{"formula": "amorphous ternary oxide containing gallium and zinc in a mole ratio of 5 to 1", "case": "Ga atom (bonded to 4 O at 1.82 to 1.86 Å) (the 3rd highest in coupling of 3 such), defect-free, melt-quenched sample 3", "xc": "LAK on r²SCAN geometries", "remark": "such values missed their lab check; a learned potential made the glass", "C_Q(⁷¹Ga) [MHz]": -10.6}
{"formula": "amorphous ternary oxide containing gallium and zinc in a mole ratio of 2 to 1", "case": "Ga atom (bonded to 4 O; 3.42 Å from the defect) at an O vacancy with one H 2.8 Å away (charge -1; as H on metal; the missing O was bonded to 2 Ga and 1 Zn; the metals nearest to the vacant site are Ga at 1.5 Å, Ga at 1.5 Å, Zn at 2.6 Å, Ga at 3.5 Å and Zn at 3.5 Å)", "xc": "LAK on r²SCAN geometries", "remark": "such values missed their lab check; a learned potential made the glass; metals trap two of the electrons", "C_Q(⁷¹Ga) [MHz]": -20.9}
{"formula": "amorphous ternary oxide containing indium and gallium in a mole ratio of 1 to 5", "case": "Ga atom (bonded to 4 O at 1.81 to 1.89 Å), defect-free, melt-quenched sample 8", "xc": "r²SCAN with semicore states", "remark": "such values missed their lab check; a learned potential made the glass", "C_Q(⁷¹Ga) [MHz]": 14.5}
{"formula": "amorphous mixed oxide of indium, gallium and zinc in the atomic proportions 2:3:1", "case": "Ga atom (bonded to 4 O; to 5 O without the defect; 2.79 Å from the defect) at an O vacancy (charge +2; the missing O was bonded to 2 In and 1 Ga; nearest metals In at 2.1 Å, In at 2.4 Å, Ga at 2.8 Å, Ga at 3.1 Å and Zn at 3.3 Å)", "xc": "HSE06 on r²SCAN geometries", "remark": "such values missed their lab check; a learned potential made the glass; includes a lasting rearrangement of the glass", "C_Q(⁷¹Ga) [MHz]": 18.2}
{"formula": "amorphous In-Ga oxide (In:Ga = 1:2)", "case": "Ga atom (bonded to 4 O at 1.84 to 1.88 Å) (the lower in coupling of 2 such), defect-free, quenched sample 8", "xc": "LAK on r²SCAN geometries", "remark": "such values missed their lab check; a learned potential made the glass", "C_Q(⁷¹Ga) [MHz]": -8.4}
{"formula": "a-Ga2O3", "case": "Ga atom (bonded to 5 O; 3.77 Å from the defect) at an O vacancy holding one H (charge -1; as H on metal; the missing O was bonded to 3 Ga; nearest metals Ga at 1.7 Å, Ga at 1.9 Å, Ga at 2.1 Å, Ga at 3.1 Å and Ga at 3.3 Å)", "xc": "r2SCAN", "remark": "such values missed their lab check; a learned potential made the glass; metals trap two of the electrons; includes a lasting rearrangement of the glass; the sign means little, as η is near 1", "C_Q(⁷¹Ga) [MHz]": 31.0, "η (EFG)": 0.93}
{"formula": "amorphous mixed oxide of indium, gallium and zinc in the atomic proportions 1:4:1", "case": "Ga atom (bonded to 5 O; 3.13 Å from the defect) at an O vacancy (charge +2; the missing O was bonded to 1 In, 1 Ga and 1 Zn; nearest metals Ga at 2.0 Å, Zn at 2.3 Å, In at 2.8 Å, Ga at 3.1 Å and Zn at 3.1 Å)", "xc": "r2SCAN", "remark": "such values missed their lab check; a learned potential made the glass; includes a lasting rearrangement of the glass", "C_Q(⁷¹Ga) [MHz]": 16.3, "η (EFG)": 0.50}
{"formula": "amorphous Ga-Zn oxide (Ga:Zn = 1:1)", "case": "Ga atom (bonded to 4 O at 1.77 to 1.90 Å), defect-free, quenched sample 4", "xc": "r²SCAN with semicore states", "remark": "such values missed their lab check; a learned potential made the glass", "C_Q(⁷¹Ga) [MHz]": -28.8}